lutetium gold germanide LuAuGe (space group No. 186), uniaxially strained by +1% along [1-100] / PBEsol / avg. transverse strain εT -0.359 %